dinickel boride in I4/mcm, manganese substituting for nickel (Mn_Ni), 1 in 16 by DFT (PBEsol) -> substitution energy E_sub 0.27 eV
Fr₃Bi in Fm3̄m, (110) face, 9.9 Å film by BEEF-vdW (remark: doubtful: it includes the strain energy of another functional's geometry) -> specific surface energy 0.17 J/m^2
SrPt₂CuSi₂ in P3̄m1, (101̄0) face, 3.6 Å film by r2SCAN+SOC -> E_vac − EF 4.36 eV
RbK₃Na₂As₂ in P3m1, neutral sodium vacancy (V_Na) (site 2 of 2), 32-atom cell by TASK -> total spin magnetic moment of the cell 1.001 μ_B, largest atomic spin magnetic moment 0.134 μ_B